Calculated properties

According to r2SCAN, the (0001) face of hexagonal Gd6FeBi2 (P-62m) has a γ_surf of 1.03 J/m2.

According to r2SCAN, the (100) surface of FeZn (P4/mmm) has a γ_surf of 1.97 J/m2.

According to r2SCAN+rVV10, the (01-15) surface of Sb8S3 (R-3m) has a γ_surf of 0.50 J/m2.

At the r2SCAN level, the (210) face of cubic Nb3AuZn (P213) shows a γ_surf of 2.12 J/m2.

At the r2SCAN+D4 level, the (20-3) surface of Sb3AsTe6 (P21/m) shows a γ_surf of 0.19 J/m2.

At the r2SCAN level, the (0001) face of trigonal LuCuS2 (P3m1) (remark: may be polar) shows a γ_surf of 0.54 J/m2.

At the r2SCAN level, the (211) face of fluorite-type RaF2 shows a γ_surf of 0.49 J/m2.

According to r2SCAN, the (20-21) surface of Mn3Ir (P63/mmc) has a γ_surf of 1.95 J/m2.

According to r2SCAN, the (21-31) surface of Sr3CaGe8 (R32) has a γ_surf of 0.63 J/m2.

According to r2SCAN, the (110) face of monoclinic InP3O9 (Cc) (remark: may be polar) has a γ_surf of 1.00 J/m2.

According to r2SCAN, the (0001) face of trigonal NaSbTeO6 (P-31c) has a γ_surf of 0.35 J/m2.

At the r2SCAN level, the (01-18) face of rhombohedral CdAlSbS (R3m) shows a γ_surf of 0.57 J/m2.

At the r2SCAN level, the (001) face of orthorhombic WNi2 (Immm) (spin-restricted) shows a γ_surf of 2.95 J/m2.

At the r2SCAN level, the (010) face of monoclinic HgCdO2 (C2/m) shows a γ_surf of 0.65 J/m2.

At the r2SCAN+rVV10 level, the (001) face of tetragonal TbScTe (P4/nmm) shows a γ_surf of 1.33 J/m2.

At the r2SCAN level, the (01-12) face of rhombohedral Ca3Al2O6 (R3c) (remark: perhaps lowered by a distortion) shows a γ_surf of 1.61 J/m2.